At the PBEsol+DMFT at 600 K with a fixed double counting, paramagnetic level, YZrMnB<sub>6</sub> (space group No. 55) (double counting: fixed, kelvin: 600) shows an energy gap from paramagnetic DMFT of 0.0 eV, a mass enhancement m*/m from DFT+DMFT of 1.20, a DMFT Sommerfeld coefficient per mole of formula units of 4.0 mJ/(mol K²), a largest screened local moment along one axis from paramagnetic DMFT of 0.30 Bohr magnetons and a max. local √⟨m_z²⟩ (DMFT) of 1.89 Bohr magnetons.
At the r2SCAN level, V<sub>3</sub>Fe<sub>5</sub>Zn<sub>2</sub> (space group No. 160) shows a formation enthalpy of -0.02 eV atom⁻¹.
At the r2SCAN+rVV10 level, Ga<sub>2</sub>RuO<sub>6</sub> (space group No. 136) shows a formation enthalpy of -1.55 eV atom⁻¹.
At the r2SCAN level, Al<sub>2</sub>SiO<sub>5</sub> (space group No. 12) shows a ρ<sub>calc</sub> of 3.78 g/cm3, a formation energy with respect to competing phases of 181 meV atom⁻¹ and an E<sub>coh</sub> of 6.28 eV atom⁻¹. In the lab, Al2SiO5 (phase not stated) shows a density of 3.145 g/cm³.
At the r2SCAN+U level, MgNiFeRuO<sub>6</sub> (space group No. 146) shows a magnetic moment per atom of 0.00 Bohr magnetons per atom.
According to HSE06, o-LiMnO<sub>2</sub> has a calculated band-gap energy of 3.47 eV.
According to r2SCAN, BaGe<sub>2</sub>NbN<sub>5</sub> (space group No. 14) has a formation enthalpy of -0.71 eV atom⁻¹.
At the r2SCAN+rVV10 level, ZrZnBi<sub>2</sub> (space group No. 62) shows a cell volume per atom of 24.0 Å^3/atom.